Calculations on an O atom (bonded to 1 In, 1 Ga and 2 Zn; 3.41 Å from the defect) at an O vacancy holding one H (charge +1; as H on metal; the missing O was bonded to 1 In, 1 Ga and 2 Zn; nearest metals Zn at 2.1 Å, Ga at 2.1 Å, In at 2.1 Å, Zn at 2.3 Å and Zn at 3.3 Å) in amorphous InGaZnO4 with r²SCAN (remark: such values missed their lab check; a learned potential made the glass) yield a ¹⁷O quadrupole coupling C_Q (eQV_zz/h) of -2.91 MHz and an electric field gradient asymmetry parameter of 0.22.